Computed values

Within DFT (r2SCAN), SbAlO$_{2}$S (P4mm) is found to have an average electron effective mass of 0.39 m₀.
Within TASK, GaAl2As2Sb (I-4m2) is found to have an average electron effective mass of 0.21 m₀.
CsScTe$_{2}$ (P6$_{3}$/mmc) was studied in DFT (PBEsol), where its average electron effective mass equals 0.53 m₀.
LiInC (F-43m) was studied in DFT (r2SCAN), where its average electron effective mass equals 0.04 m₀.